Simulation summary

| crystal | space group | system | theory | remark | electron work function [eV] | measured |
|---|---|---|---|---|---|---|
| Hf₂SiAsTe₂ | - | freestanding sheet | DFT-r2SCAN | doubtful | 4.33 | - |
| LiInF₃ | - | slab model of the (001) surface, about 13 Å thick, orientation given in the ordered crystal's axes, with thallium in place of the outermost indium | TASK | - | 6.40 | - |
| AuCuIn4 | P4/mmm | (101) surface, 11.1 Å film | DFT-PBEsol | - | 4.13 | - |
| Nb2Te3 | C2/m | (100) surface, 6.2 Å film | v2-sregTM | - | 4.64 | - |
| TaNb₂Si₂ | P4/mbm, #127 | (100) facet, 6.7 Å thick layer | optB88-vdW | - | 4.62 | - |
| CoPt₃ | R3̄m, #166 | (112̄0) facet, 8.2 Å thick layer | DFT-HSE06 | - | 4.80 | - |
| dimolybdenum carbide | Pnnm, #58 | (010) facet, 7.8 Å thick layer | HISS+SOC | - | 3.64 | Mo2C (phase not stated): work function = 4.74 eV |
| PdIn₂ | Fddd, #70 | (010) facet, 7.4 Å thick layer | DFT-PBEsol | - | 4.26 | - |
| ZrTa₃Al₂C₂ | P3m1, #156 | (112̄0) facet, 7.8 Å thick layer | r2SCAN+SOC | - | 3.48 | - |
| Y₂CuTe | Cmcm, #63 | (010) facet, 11.2 Å thick layer | DFT-r2SCAN | - | 3.74 | - |
| Pd2B | Pnnm | (001) surface, 7.8 Å film | r2SCAN+SOC | - | 4.96 | - |
| Hf₃SnSe₆Te₂ | Cm, #8 | freestanding sheet, 1 ML | r2SCAN+D3(BJ) | doubtful | 5.53 | - |